Calculated properties

compound  symmetry  case  method  remark  result
beta-vanadium(V) oxide  No. 11  N atom occupying an O lattice site (N_O), site 2e at 0.44 0.25 0.32  r2SCAN+rVV10 with HSE06 band edges  further charges may be stable  full width at half maximum of the emission band at 300 K for hole capture at charge -1 0.53 eV
AgMg2GaTe4  No. 121  Te vacancy (V_Te)  r2SCAN+rVV10 with HSE06 band edges  -  full width at half maximum of the emission band at 300 K for hole capture at charge +1 0.43 eV
Mg4TeSe2S  No. 115  S vacancy (V_S)  r2SCAN+rVV10 with HSE06 band edges  -  emission FWHM at 300 K for electron capture in charge state +1 0.52 eV
CaMgSe2  No. 166  Se vacancy (V_Se)  r2SCAN with HSE06 band edges  further charges may be stable  full width at half maximum of the emission band at 300 K for hole capture at charge +1 0.48 eV
BaSbO2Cl  No. 63  Sn atom occupying a Sb lattice site (Sn_Sb)  r2SCAN with HSE06 band edges  -  emission FWHM at 300 K for electron capture in charge state 0 0.61 eV
CaSc2S4  No. 62  Co atom occupying a Sc lattice site (Co_Sc), site 4c at 0.09 0.25 0.9  r2SCAN with HSE06 band edges  -  emission FWHM at 300 K for electron capture in charge state +1 0.33 eV
yttrium indium oxide  No. 185  N atom occupying an O lattice site (N_O), site 4b at 1/3 2/3 0.24  DFT-HSE06  -  full width at half maximum of the emission band at 300 K for hole capture at charge -1 0.65 eV
double perovskite Ca2ScSbO6  -  Sc vacancy (V_Sc)  r2SCAN with HSE06 band edges  further charges may be stable  emission FWHM at 300 K for electron capture in charge state -2 0.72 eV